Formula  Symmetry  Method  Remark  Mixing energy relative to Ba2CaF6 and Sr2CaF6 in the Immm structure [meV atom⁻¹]
BaSrCaF6  Imm2, orthorhombic  AM05  doubtful: it includes the strain energy of another functional's geometry  9.151